Al1 As2 Ga1 In2 Sb2 (P$\bar{4}$m2), 4/4 superlattice / PET-MAD-S 1.6 (machine-learned potential) / volume per atom 28.6 Å3/atom